Computed values

| crystal | system | functional | displacement of Sb from the lattice site [Å] |
|---|---|---|---|
| zinc-blende Ge0.5Si0.5 | Sb substituting for Si (Sb(Si)), ordered model, q = +1 | r2SCAN | 0.00 |